Compound & System & Theory & Remark & Specific resistance [fΩ m²] & Mean electron reflection probability [%] & Landauer conductance per area [×10¹⁵ S/m²] \\
\hline
Σ85 (11 7 0)[001] symmetric tilt grain boundary in bcc W & - & r²SCAN + Landauer transport & this method missed its lab check; may not be converged & 1.25 & 51.0 & 0.4086 \\
(11-28)[1-100] symmetric tilt GB in hcp Zr & - & PBEsol + Landauer transport & the same calculation in r2SCAN missed its lab check; may include another fault beside the boundary; may depend on the cell's size & 2.99 & 65.4 & 0.2186 \\
face-centred cubic Cu(111) / O / face-centred cubic Cu(111) stack with O at 15.1 × 10¹⁴ cm⁻² & layers listed bottom to top, parallel close-packed rows, the two electrodes aligned & PBEsol + Landauer transport & the same calculation in r2SCAN missed its lab check on sharp joins of pure metals; an idealized interface & 2.09 & 70.0 & 0.3345 \\